First-principles data

Calculations on the reaction O-SiMe3* + NH2 → O-SiMe2(CH2)* + NH3 (hydrogen abstraction by a radical; following O-H* + SiMe3(NMe2) → O-SiMe3* + HNMe2; the grafted Si is bonded to one O of the surface) on α-cristobalite SiO2(101) with single silanols (one OH per surface Si) at 4.9 per nm² (surface cell area 1.63 nm²) with r2SCAN+rVV10 (remark: not checked against measurements; depends on whether the radical takes a hydrogen bond) yield an Ea (relative to the adsorbed state) of 0.65 eV, a transition-state energy relative to the separated reactants of 0.16 eV and an energy barrier of the reverse surface reaction, from adsorbed products of 0.68 eV.